First-principles data

According to rev-vdW-DF2, the (0001) surface of Mg3Zr4 (space group P63/m) (7.5 Å film) (remark: doubtful: it includes the strain energy of another functional's geometry) has a γ_surf of 1.36 J/m². At the optB88-vdW level, neutral interstitial Sc in Sc6Sb2As3Te (space group C2/m) (36-atom cell, from the pure elements) (remark: doubtful: it includes the strain energy of another functional's geometry) shows a defect formation energy of 3.05 eV. At the hybrid DFT (HSE06) level, the (010) surface of In4AsSb3 (space group C2/m) (10.4 Å film) shows an electronic density of states near the Fermi level (within about 0.2 eV) of 0.372 states/eV per atom. At the r2SCAN+D3(BJ) level, Na3LiWO5 (space group P-1) shows a volume of 11.1 Å3/atom. According to DFT (PBEsol), FeCo3Pd2 (space group P3m1) has a net magnetic moment μ of 1.39 μ_B/atom. At the hybrid DFT (HSE06) level, a Ti-for-Zr substitution (site 2 of 3) in Zr3W3Al2C4 (space group P3m1) (1 in 12) shows an electronic density of states near the Fermi level (within about 0.4 eV) of 0.325 states/eV per atom. According to DFT (PBEsol), Fe11Si (space group Cmmm) has a net magnetic moment μ of 1.84 μ_B/atom. According to hybrid DFT (HSE06), the (100) surface of BaGa4 (space group I4/mmm) (13.6 Å film) (remark: doubtful: it includes the strain energy of another functional's geometry) has a γ_surf of 0.73 J/m². At the PET-OMat-S (machine-learned potential) level, Mn3CoSi (space group P213) shows a polycrystalline longitudinal sound velocity of 6.204 km/s, a speed of sound (shear waves, polycrystal) of 3.394 km/s and a Debye characteristic temperature from elastic data of 498.4 K. According to SCAN, Hg substituting for Ga in wolframite-type GaTaO4 (space group P2/c) (1 in 4) has a net spin magnetisation per cell of 1 Bohr magnetons and a largest atomic spin magnetic moment of 0.228 Bohr magnetons. At the SCAN+rVV10 level, Sc6AlGaO (space group F-43m) shows a ΔH_f of -1.03 eV/atom. According to DFT (PBEsol), a (100) film of Co3Si (about 8 Å thick, with Rh for the outermost Co) has a computed energy band gap of 0.00 eV. According to HSE03, the (010) facet of ScCoTiSi2 (space group C2/m) (7.7 Å film) has a work function of 4.32 eV. According to DFT (r2SCAN), GaAl2N2P (space group P1) has an a of 3.367 Å, a lattice parameter b of 5.513 Å and a unit-cell parameter c of 8.978 Å. According to WC, CdAl4Sb4S (space group R3m) has a computed E_g^dir of 0.664 eV. According to DFT (r2SCAN), a neutral C interstitial in Pt9CuIn2 (space group P4/mmm) (24-atom cell) has an electronic density of states near the Fermi level (within about 0.4 eV) of 0.678 states/eV per atom. According to DFT (PBEsol), a Sn-for-Sb substitution (site 2 of 2) in BaAgSb (space group P-6m2) (1 in 12) has a computed HOMO-LUMO energy gap ΔE_HL of 0.000 eV. According to HISS, B2NP (space group P-4m2) has a computed energy band gap of 2.58 eV. At the DFT (PBEsol) level, Ti4Zn (space group I4/mmm) shows an electronic density of states near the Fermi level (within about 0.4 eV) of 1.216 states/eV per atom. According to SOGGA, neutral H in an interstitial position in Ti6RuCu5 (space group Cm) (36-atom cell) has an electronic density of states near the Fermi level (within about 0.4 eV) of 0.768 states/eV per atom. According to DFT (PBEsol), neutral As on the Ni site in Nb4NiAs (space group P4/mcc) (24-atom cell) has an electronic density of states near the Fermi level (within about 0.4 eV) of 0.810 states/eV per atom. According to DFT (PBEsol), a S-for-Te substitution in Mg2AgAlTe4 (space group I-42m) (1 in 20) has a computed largest E_g near the Fermi energy of 1.636 eV and a computed HOMO-LUMO energy gap ΔE_HL of 1.636 eV. According to HSE06+D3(BJ), an In-for-Sn substitution (site 2 of 4) in VSn4S3Se7 (space group P3m1) (1 in 12) has an electronic density of states near the Fermi level (within about 0.4 eV) of 0.261 states/eV per atom, a spin polarization ratio near the Fermi energy of 11.25 % and a largest atomic spin magnetic moment of 1.923 Bohr magnetons. According to HSEsol, Te substituting for Br in a sheet of Sc2O2ClBr (1 in 4) (remark: doubtful) has a CBM depth below vacuum of 5.78 eV.